Simulation summary

formula; space group; case; functional; remark; result
freestanding (001)-oriented ZrO2 thin film 3 cation layers thick, cut from the ferroelectric orthorhombic Pca2_1 phase; -; P along c, adsorption of 1 OH⁻ on the P+ surface and 1 H⁺ on the P− surface per 27 Å²; HSE06 on r2SCAN+rVV10 geometries; "not checked against measurements; the bare film is only metastable; sensitive to the arrangement of H"; change in ionisation energy from the bare film (from the bulk band edge, mean of both faces) -0.42 eV
a-HfO2 with an areal OH density of 6.7 nm⁻²; -; recoil ejection of Hf(OH) from the surface, outward-normal kick to Hf(OH) (5× Hf-O surface bonds, Hf at −3.64 Å relative to the highest atom), 1.19 nm² cell area, 0 K, one trajectory, 21.96 eV recoil, fragment comprising the kicked atoms and ligands that remained bound to them, less any that dissociated; r2SCAN molecular dynamics; "may be off, as the trajectory didn't conserve energy well; a learned potential made the glass"; kinetic energy of the departing fragment along the normal (at 259.5 fs) 2.32 eV
H interstitial near the interface of a-SiO2 and the (-201) face of β-phase Ga2O3; -; 0.1 Å into the β-Ga2O3 from interface 2, bonded to 1 O at charge +1, bonded to 1 Ga at charge -1; TASK; "one site in one model; one charge is only metastable; the H stays a proton, with its electrons on the stack's own atoms; the same calculation in HSE06 missed its lab check"; transition level above valence band of β-Ga2O3 (+1/0) 4.99 eV
an O vacancy with added 2 H near the interface of orthorhombic Hf0.5Zr0.5O2(100) on amorphous SiO2; -; 5.7 Å into the amorphous SiO2 from interface 1; TASK; "one site in one model; one charge is only metastable; the passivant doesn't stay bonded at the defect; includes a wider rearrangement of the stack; the same calculation in HSE06 missed its lab check"; "transition level above valence band of orthorhombic Hf0.5Zr0.5O2 (+4/+2) -0.06 eV; transition level above valence band of orthorhombic Hf0.5Zr0.5O2 (+3/+2) -1.18 eV"
non-crystalline In-Zn oxide of metal composition In:Zn = 1:3; -; "O atom (bonded to 1 In and 2 Zn; to 1 In and 3 Zn without the defect; 3.80 Å from the defect) at interstitial H (charge +1; as a hydroxyl; nearest metals Zn at 2.3 Å, Zn at 2.4 Å, Zn at 2.5 Å, Zn at 2.8 Å and In at 3.3 Å)"; r²SCAN; "not checked against measurements; a learned potential made the glass; includes a lasting rearrangement of the glass; without the cell's charged background, about 0.2 eV higher per unit of positive charge; with the core hole its sign may differ"; "initial-state O 1s binding-energy shift (relative to its element's mean in the defect-free film) -0.47 eV; initial-state O 1s binding-energy shift (relative to the same atom without the defect) -0.06 eV"
abstraction reaction CrO2Cl2 + CH3 → CrO2Cl + CH3Cl in the gas phase; -; -; CCSD(T)//ωB97X-D3(BJ); "the same calculation in ωB97M-V missed its lab check on activation energies; its basis overbinds saddles with such heavy atoms, so the barrier is probably too low"; activation enthalpy at 298 K (from separated reactants, doublet path) 14.1 kJ/mol
amorphous-phase InGaZnO4; -; one Ne atom, at one cell's bottleneck, in a ring of 2 Ga, 1 In, 2 Zn and 5 O atoms, centred 0.91 Å from the nearest atom of the undisturbed glass, closest contact Ne to Zn 2.15 Å; PBE0-D3(BJ) on r2SCAN+rVV10 geometries; "not checked against measurements; a learned potential made the glass; bonds of the glass change; the top is approximate, as no saddle converged"; "barrier to permeation (highest point of the easiest path through the glass, relative to the free gas) 2.18 eV; barrier to diffusion (highest point of the easiest path through the glass, relative to the lowest site) 1.52 eV"
quartz (silicon dioxide); P3221; K_i–Al_Si pair, lowest-energy configuration for each charge state; DD-r2SCAN; "the supercell may bias an open shell's anisotropy; depends on the cell's size; not checked against measurements"; "slope of the formation energy with tensile biaxial strain in the (001) plane (charge +1, Fermi level at the valence band top) -204 meV/%; slope of the formation energy with tensile strain under uniaxial stress along [100] (charge +1, Fermi level at the valence band top, minimum over orientations) -119 meV/%; slope of the formation energy with tensile strain under uniaxial stress along [100] (charge +1, Fermi level at the valence band top, maximum over orientations) -26 meV/%"
a single W adatom on two layers of pseudomorphic Cu on Ru(0001); -; -; transition-state theory on RPBE; "not checked against measurements; the adatom is metastable, as it's lower once it enters or rearranges the surface; it's partly embedded in the top layer; functionals disagree on its spin; the added element's arrangement is assumed; the prefactor is assumed, and may be tenfold off; only a scale, as the barrier is under 3 kT"; "rate per path of hopping in the easiest direction (250 °C) 6.1e+11 s⁻¹; rate per path of hopping in the easiest direction (400 °C) 1.5e+12 s⁻¹"
ordered Mg0.125Zn0.875Se; F-43m; Cu_Mg defect, alloy with an ordered atomic arrangement; DD-RSH-CAM; -; "distance from the Cu atom to its nearest neighbour, Se (charge 0) 2.42 Å; displacement of the Cu atom from the lattice site (charge 0) 0.01 Å; distance from the Cu atom to its nearest neighbour, Se (charge -1) 2.43 Å; displacement of the Cu atom from the lattice site (charge -1) 0.01 Å"
CH2CCHCCH* → CH2CCHCC* + H* step on a η2-CuAl(001) slab with Al/Cu termination, Miller indices referred to axes b < c < a; -; -; rev-vdW-DF2; this method missed its lab check; "activation barrier from the adsorbed reactant 1.00 eV; energy of the transition state relative to the gas-phase reactant -2.07 eV"
beta-Si3N4; P63/m; interstitial Ag, charge -2, spin 1/2, about Cs symmetry; HSE06; this charge is never the stable one; "net spin on all the Ag atoms 0.15 electrons; net spin on all the N atoms 0.35 electrons; net spin on all the Si atoms 0.49 electrons"
gas-phase ion-pair formation e⁻ + Si(NMe2)2(OMe) → Si(NMe2)2⁺ + OCH3⁻ + e⁻; -; -; CCSD(T)//ωB97X-D3(BJ); not checked against measurements; thermochemical threshold energy at 0 K 8.90 eV
ZnO (zinc(II) oxide); -; Rh_Zn defect, charge q = 0, 2S = 3, n_def = 1×10²⁰ cm⁻³, direction-averaged; r2SCAN + T-matrix and Boltzmann transport; "this method missed its lab check; leaves out scattering by the defect's spin or reorientation"; "lattice thermal conductivity at 300 K (with only the defect's mass change) 43.6 W/(m K); lattice thermal conductivity at 300 K (with only the defect's force-constant change) 34.2 W/(m K)"
the aqueous cleavage of the Si-N bond of Si(OH)3-NHSi(OH)3 (a cluster model of silicon nitride) by HF2⁻ with NH4⁺; -; 3 further explicit waters, etchant at 1 mol/L, its parts already together, associative path; ωB97M-V/C-PCM//B3LYP-D4; "this method missed its lab check; ωB97M-V's Si-N barriers are far below those from measured etch rates"; "Gibbs energy barrier at 25 °C (largest rise from the reactants or any minimum reached first) 57.5 kJ/mol; log10 of the Eyring rate per bond in s⁻¹ (25 °C, 1 mol/L of preassociated etchant) 2.7"
[Co(NO3)(OH)(H2O)4]⁺ in aqueous solution; -; "octahedral, singlet, ligand bound by 1 O; ligand, in any protonation state: nitrate"; ωB97M-V/SMD//B3LYP-D4 with 12 explicit outer waters; -; total intrinsic atomic orbital charge on the outer waters 0.38 e
bare Si0.5Ge0.5(100) in the p(2×2) buckled-dimer reconstruction; -; "Cl atom (in CH3AlCl; bonded to Al, and to Si of the surface) of reacted AlMe2Cl (split into CH3AlCl (on Ge and Si) and CH3 (on Si)), at a coverage of 0.82/nm²"; HSE06 ΔSCF on r2SCAN+rVV10 geometries; "not checked against measurements; one random arrangement of the alloy; other products may be lower"; core-level Cl 2p3/2 binding-energy shift (relative to Cl bonded to Al in gaseous AlMe2Cl) -0.42 eV
a-In–Ga–Zn–O with cation ratio In:Ga:Zn = 4:1:1; -; In atom (bonded to 5 O at 2.00 to 2.25 Å), defect-free quenched configuration #5; LAK on r2SCAN geometries; "such values missed their lab check, which had only other elements; a learned potential made the glass; the sign means little, as η is near 1"; quadrupole coupling C_Q of ¹¹⁵In -297 MHz
Si (elemental silicon); -; Sb_Si–S_Si pair, lowest-energy configuration for each charge state; HSE06; -; "change in formation energy at a hydrostatic volume change of -1.5% (charge +1, Fermi level at the valence band top) 94 meV; change in formation energy at a hydrostatic volume change of +1.5% (charge +1, Fermi level at the valence band top) -95 meV; change in formation energy at -2% biaxial strain in the (001) plane in the most favourable orientation (charge +1, Fermi level at the valence band top) 220 meV; change in formation energy at +2% biaxial strain in the (001) plane in the most favourable orientation (charge +1, Fermi level at the valence band top) -18 meV; change in formation energy at -1% strain under uniaxial stress along [110] in the most favourable orientation (charge +1, Fermi level at the valence band top) 61 meV; change in formation energy at +1% strain under uniaxial stress along [110] in the most favourable orientation (charge +1, Fermi level at the valence band top) -50 meV"
Ir (iridium); Fm-3m; solute element Si at the (111)-oriented free surface, unreconstructed vicinal (332) surface, close-packed B-type steps (triangular microfacet), terrace width 12.5 Å, one Si per 8.1 Å of step length, relative to Si substituting for a surface Ir atom at the terrace center; PBEsol; not checked against measurements; "site energy (in place of a step-edge Ir atom) -0.86 eV; site energy (attached to the step as an adatom, with the extra Ir atom at the bulk's energy) -0.75 eV; site energy (as an adatom on the terrace, with the extra Ir atom at the bulk's energy) -0.04 eV"
bare (100) face of TiN; -; "surface Ti atom (bonded to 5 N, and to C of the adsorbate; 0.1 Å below the adsorbate-free surface's top heavy atom; one of 4 alike) beside intact adsorbed CoCp(CO)2, at a coverage of 0.86/nm²"; r2SCAN on r2SCAN+rVV10 geometries; partly dissociated, with a bond stretched by over 18%; "Bader charge of Ti (ground state) 1.84 e; Bader charge of Ti (with the core hole, counting its charge) 1.47 e"
a-In–Ga–Zn–O with cation ratio In:Ga:Zn = 3:2:1; -; O atom (bonded to 1 In, 1 Ga and 1 Zn at 1.92 to 2.17 Å), defect-free quenched configuration #8; LAK on r2SCAN geometries; "such values missed their lab check; a learned potential made the glass"; quadrupole coupling C_Q of ¹⁷O 3.78 MHz
wurtzite GaN; P63mc; Ca on Ga's site next to Ge on Ga's site, in its lowest form at each charge; HSEsol; not checked against measurements; "relaxation volume (charge 0) 9.4 Å³; slope of the formation energy with tensile biaxial strain in the (001) plane (charge 0) -207 meV/%; slope of the formation energy with tensile strain under uniaxial stress along [100] (charge 0) -69 meV/%"
HfO2 (polar orthorhombic Pca2₁) doped with Ag on 6.25% of the cation sublattice and charge-balanced by vacancies on 4.69% of O sites; -; unstressed, one Hf30Ag2O61 special quasi-random structure, single-domain, long axis labelled 1, positive 3 along the polarization relative to the fluorite parent phase; PBEsol; not checked against measurements; "elastic constant C44 65 GPa; elastic constant C55 65 GPa; elastic constant C66 90 GPa"